compound; space group; theory; result
trigonal Ca2MgAg3; P-3m1; r2SCAN meta-GGA; "ε′(633 nm) -15; imaginary dielectric function ε_2(633 nm) 5.3"
SrY5In6; Immm; r2SCAN meta-GGA; "number of electrons in occupied 4d states per Y atom 2.1; mean energy of the filled yttrium 4d states measured from the Fermi level -1.98 eV; number of electrons in occupied 5s states per In atom 1.2; mean energy of the filled indium 5s states measured from the Fermi level -5.79 eV; number of electrons in occupied 5p states per In atom 2.3; mean energy of the filled indium 5p states measured from the Fermi level -2.09 eV"
Fr2AgCl5; I4mm; r2SCAN+rVV10; theoretical bandgap energy 0.53 eV
rhombohedral Ba3Gd4O9; R3; r2SCAN meta-GGA; "hole effective density of states (Nv) at room temperature 5.6e+20 per cm³; energy separation to the next valence band of the same spin 0.03 eV; depth of the opposite-spin valence-band top below the VBM 0.04 eV"
orthorhombic Gd2W3O12; Pbcn; r2SCAN meta-GGA; "hole effective mass along [001] 20 mₑ; m_h* along b 36 mₑ; effective mass of holes in the a direction 41 mₑ"
La2Rh3ZnSi4; P-4m2; r2SCAN meta-GGA; "reflectivity (450 nm) 42 %; reflectivity (550 nm) 50 %; reflectivity (633 nm) 51 %; reflectivity (650 nm) 53 %"
tetragonal Sc2ZrPt2; P4/mbm; r2SCAN meta-GGA; density of electronic states at ε_F 0.88 per eV per atom
monoclinic Sc2Pt2GaGe3; Cm; r2SCAN meta-GGA; theoretical bandgap energy 0.00 eV
trigonal Rh3Cu2Sb; P-3m1; r2SCAN meta-GGA; "unscreened Drude plasma energy 4.34 eV; lowest principal unscreened plasma frequency 3.84 eV; position of the lowest plasmon resonance 18.86 eV; −ε_1/ε_2 at 633 nm 0.02; percentage of solar radiation absorbed by an opaque slab 43 %; visible light transmission (VLT) through a 10 nm film 23 %"
rhombohedral Pt2CuAg; R-3m; r2SCAN meta-GGA; "interband imaginary permittivity ε″ at 0.5 eV 42; interband imaginary permittivity ε″ at 0.75 eV 44; interband imaginary permittivity ε″ at 1 eV 36; interband imaginary permittivity ε″ at 1.25 eV 26; interband imaginary permittivity ε″ at 1.5 eV 20; interband imaginary permittivity ε″ at 2 eV 15"
orthorhombic AuPClF3; Pnma; r2SCAN+rVV10; E_f -1.90 eV atom⁻¹
orthorhombic Ba3MgGeN4; Pnna; r2SCAN meta-GGA; "modulus of rigidity 32.5 GPa; E 84.6 GPa; negative ratio of transverse to axial strain 0.30; volumetric mass density 5.63 g/cc; incompressibility K 70.1 GPa; universal elastic anisotropy index 0.73"
tetragonal MgIr2Ga; P4/mmm; r2SCAN meta-GGA; "modulus of rigidity 110 GPa; E 280 GPa; negative ratio of transverse to axial strain 0.28; volumetric mass density 14.1 g/cc; incompressibility K 208 GPa; universal elastic anisotropy index 0.06"
monoclinic BaPd(NO2)4·H2O; P21/c; r2SCAN meta-GGA; E_f -0.81 eV atom⁻¹
tetragonal TaRhPd; I4mm; r2SCAN meta-GGA; "EFG V_zz (Pd) -9.33 ×10²¹ V/m²; Pd-site field-gradient asymmetry parameter 0.00; abs(C_Q) for Pd 149 MHz; highest NQR transition frequency for Pd 44.7 MHz"
orthorhombic ZrCoSi2; Immm; r2SCAN meta-GGA; density of electronic states at ε_F 0.30 per eV per atom